compound & space group & system & functional & remark & result \\
\hline
SrCuGe & I41md & (110) surface, 7.6 Å film & DFT-PBEsol & - & average DOS within approximately ±0.2 eV of the Fermi level 0.663 states/eV per atom \\
Ir1 Mo1 Si1 & Pnma, no. 62 & - & DFT (LDA) & - & average DOS within approximately ±0.4 eV of the Fermi level 0.710 states/eV per atom \\
Hg3 Te5 Zn2 & R3m, no. 160 & (112̄0) surface plane, 9.0 Å thick & DFT-HSE06 & - & surface energy σ 0.15 J m-2 \\
Cl5 Cs2 I1 Sn2 & Amm2, no. 38 & - & DFT-r2SCAN & - & theoretical maximum gap around the Fermi energy 1.554 eV; theoretical occupied-unoccupied gap 1.554 eV \\
Al4 Cu1 Ti1 & I4/mmm, no. 139 & - & rVV10 & - & average DOS within approximately ±0.4 eV of the Fermi level 0.804 states/eV per atom \\
Al3 Ga1 Rh4 & P4/mmm, no. 123 & Ru_{Rh} defect, site fraction 1/16 & DFT-r2SCAN & - & average DOS within approximately ±0.4 eV of the Fermi level 0.260 states/eV per atom \\
C1 Hf3 N3 V1 & Amm2, no. 38 & neutral vanadium on the hafnium site (next to 1 C and 5 N), supercell of 32 atoms & DFT-r2SCAN & doubtful & average DOS within approximately ±0.4 eV of the Fermi level 0.274 states/eV per atom; net μ_spin per cell 9.44 Bohr magnetons; largest atomic spin magnetic moment 1.966 Bohr magnetons \\
CdSnAsSb & R3m & Zn substituting for Cd, 1 in 7 & DFT-r2SCAN & - & average DOS within approximately ±0.4 eV of the Fermi level 0.073 states/eV per atom \\
SrScAgSSe2 & Cmcm & neutral Sc vacancy, 36-atom cell & DFT-PBEsol & - & average displacement of first-nearest-neighbor atoms away from the defect site 0.248 Å; maximum change in position of a host atom 0.924 Å \\
Rb2ReBr6 & Fm-3m & - & mTASK & not the ground state & largest atomic spin magnetic moment 2.846 Bohr magnetons \\
Ca4 Mg1 S5 & Immm, no. 71 & - & optB88-vdW & - & formation energy from the elements -2.38 eV atom⁻¹ \\
Ta4W5 & I4/mmm & V substituting for W (next to 8 W), 1 in 15 & DFT-r2SCAN & - & lattice parameter a 9.657 Å; lattice constant c 3.209 Å; average distance from the dopant site to its 8 nearest neighbors 2.774 Å; change in cell volume per atom -0.425 % \\
Hf1 S1 Se3 Zr1 & P3m1, no. 156 & I_{S} defect (next to 3 Zr), site fraction 1/6 & DD-RSH-CAM & doubtful & theoretical maximum gap around the Fermi energy 0.475 eV; net μ_spin per cell 0.500 Bohr magnetons; largest atomic spin magnetic moment 0.107 Bohr magnetons \\
Pb3 Se2 Sn1 Te2 & Cm, no. 8 & (010) surface plane, 8.8 Å thick & HISS & - & theoretical lowest direct bandgap 1.570 eV \\
Ba1 Cr1 O7 P2 & P1̄, no. 2 & - & DFT-PBEsol & - & largest atomic spin magnetic moment 3.009 Bohr magnetons \\
Mg1 P2 Pt7 Sb2 & C2/m, no. 12 & - & DFT-HSE06 & - & average DOS within approximately ±0.4 eV of the Fermi level 0.326 states/eV per atom \\
TaAuAg & P4/nmm & (110) surface, 8.1 Å film & EAM (force field) & - & surface energy σ 1.24 J m-2 \\
HfZr6In & P4/mmm & neutral Zr vacancy (next to 4 Hf and 8 Zr), 32-atom cell, from the pure elements & DFT-HSE06 & doubtful: it includes the strain energy of another functional's geometry & E_f 2.85 eV \\
Hf2 Se10 V2 Zr1 & C2/m, no. 12 & - & DFT (LDA) & - & net magnetic moment μ 0.15 Bohr magnetons per atom \\
C4 Ge3 Si1 & Pm, no. 6 & neutral Va_{C} defect (site 1 of 4), supercell of 32 atoms & GFN1-xTB (tight binding) & doubtful: it relaxed to a cell whose proportions differ from the given one's by over 8% & average DOS within approximately ±0.4 eV of the Fermi level 0.289 states/eV per atom \\
ScHf5C6 & - & (010) film, about 10 Å thick ({110} on the underlying cubic axes) & DFT-HSE06 & - & work function Φ 3.73 eV \\
Hf1 Ni5 Sc4 & P4/mmm, no. 123 & (101) surface plane, 9.2 Å thick & DFT-r2SCAN & - & average DOS within approximately ±0.2 eV of the Fermi level 0.678 states/eV per atom \\
Mo4 Nb3 W1 & P4/mmm, no. 123 & - & rMS-RPBEl & - & average DOS within approximately ±0.4 eV of the Fermi level 0.571 states/eV per atom \\
As1 Fe1 P1 & P2/m, no. 10 & - & DFT-r2SCAN & - & lattice parameter a 5.089 Å; cell parameter along the b axis 2.801 Å; lattice constant c 5.804 Å; mass per unit volume 6.495 g/cc; mean nearest-neighbour (NN) spacing 2.297 Å; average distance d_avg from P to the 4 nearest atoms 2.306 Å \\
Ir1 Nb1 & P2₁/m, no. 11 & (001) surface plane, 19.5 Å thick & optPBE-vdW & doubtful: it includes the strain energy of another functional's geometry & surface energy σ 2.32 J m-2 \\
Ge1 La6 P2 Te3 & P1̄, no. 2 & neutral Va_{La} defect (next to 2 Ge, 1 P and 3 Te), 36-atom supercell, elemental reference states & DFT-PBEsol & - & E_f 4.26 eV \\
Ge6 Si1 Sn1 & Cm, no. 8 & neutral Va_{Ge} defect (site 6 of 6), supercell of 32 atoms & GFN1-xTB (tight binding) & - & theoretical occupied-unoccupied gap 0.000 eV \\
In1 S1 Sb1 Se2 & P3m1, no. 156 & 2D slab, 2-layer stack & r2SCAN+D3(BJ) & doubtful & ionization potential (IP) 4.81 eV \\
Ga2 Mg1 Y2 & P4/mbm, no. 127 & (100) surface plane, 3.7 Å thick & DFT-PBEsol & - & surface energy σ 1.40 J m-2 \\
Ge6 S3 Se1 Te2 & P1, no. 1 & neutral Se_{Te} defect (site 1 of 2), 24-atom supercell, elemental reference states & DFT-PBEsol & - & E_f -0.38 eV \\
Ba2In7Al & P-4m2 & neutral H interstitial, 40-atom cell & DFT-r2SCAN & - & average DOS within approximately ±0.4 eV of the Fermi level 0.256 states/eV per atom \\
HfSe2 & - & sheet & DFT-PBEsol & - & ionization potential (IP) 5.46 eV \\